At the optB86b-vdW level, Bi2GeTe4 (#166) shows a density of 7.33 g/cm³ and an energy above competing phases of 4 meV/atom. In experiments on it, the density is 7.54 g/cm³ (hexagonal).
At the r2SCAN+rVV10 level, YSb3Te6 (#11) shows a net magnetic moment of 0.0 μB/atom.